Calculated properties

fluorinated (-111)-oriented slab of monoclinic ZrO<sub>2</sub> with 18.0 × 10¹⁴ fluorine atoms per cm², ligand transfer F* + SiHCl(CH3)2 → H* + SiFCl(CH3)2, which hands H to a top Zr atom (originally bonded to 5 F and 3 O), surface area of 1.33 nm² per cell by r²SCAN+rVV10 (remark: the starting site has a lower form; the surface is metastable, as it has a lower form) => H-Zr separation at the saddle point (bond formed in the reaction) 1.88 Å, Si-F separation at the saddle point (bond formed in the reaction) 1.75 Å, Si-H separation at the saddle point (bond broken in the reaction) 1.87 Å, F-Zr separation at the saddle point (bond broken in the reaction) 2.18 Å, lower-bound estimate of the imaginary harmonic frequency at the transition state 57 cm⁻¹